According to DFT-r2SCAN, rhombohedral Ba₂SrU₃N₈ (R3m) has a computed smallest valence-to-conduction band separation at the same k-point of 1.48 eV and a computed Eg^SOC of 1.20 eV.